Calculated properties

transition-state theory on optB88-vdW//r2SCAN+rVV10 run on amorphous Al2O3 with 7.2 OH per nm², reaction HCOOH → CHO2* + H*, 1.11 nm² cell, gas at 10 Pa (remark: r2SCAN+rVV10 missed its lab check on sticking probabilities; includes a surface proton's move; no saddle was found; one patch of a glass that a learned potential made; the product can fall back, so it assumes a further step that takes 1 s; the slab has a lower form) finished: base-10 logarithm of the per-site net rate in s⁻¹ at 150 °C, assuming no competing reactions = 2.0, base-10 logarithm of the per-site net rate in s⁻¹ at 250 °C, assuming no competing reactions = -1.0, base-10 logarithm of the per-site net rate in s⁻¹ at 350 °C, assuming no competing reactions = -3.0, base-10 logarithm of the per-site net rate in s⁻¹ at 450 °C, assuming no competing reactions = -4.5
r²SCAN run on amorphous InGaZnO4 of low density (5.53 g/cm³), O vacancy holding one H (charge 0; as H on metal; the missing O was bonded to 2 In and 1 Ga; nearest metals Ga at 1.7 Å, In at 2.6 Å, Ga at 2.9 Å, Zn at 3.2 Å and Ga at 3.5 Å) (remark: not checked against measurements; a learned potential made the glass; it may ionize in a larger cell; this form is never the stable one in HSE06) finished: standard deviation of the complete electron paramagnetic resonance line shape from hyperfine coupling to indium, gallium and hydrogen nuclei = 477.3 mT, RMS field spread σ_B of the whole In, Ga and H EPR hyperfine pattern about its center of gravity (largest single-nucleus contribution excluded) = 45.6 mT, PR_spin (fraction of cell, ≈170 atoms) = 0.060
ωB97M-V//r2SCAN+rVV10 run on fluorinated rutile SnO2(110), with 9.3 F per nm², reaction Sn(CH3)2* + 2 F* → Sn vacancy + SnF2(CH3)2(g) at a top Sn atom (originally bonded to 5 O and 1 F), 1.29 nm² cell (remark: not checked against measurements; a state may be metastable; sensitive to the slab's thickness) finished: E_des of the etch product = 2.99 eV
HSE06 run on hexagonal germanium oxide, Va_{Ge}, lowest-energy structure taken separately for each charge (remark: depends on the cell's size; not checked against measurements) finished: relaxation volume in charge state 0 = -7.6 Å³, biaxial strain coefficient of the formation energy, (001) plane, tensile strain positive, charge state q = 0 = -98 meV/%, dE_f/dε for uniaxial stress ∥ [100] (ε > 0 in tension, q = 0, min. over orientations) = -82 meV/%, maximum ∂E_form/∂ε over orientations, uniaxial tension along [100] with lateral relaxation, charge state 0 = 25 meV/%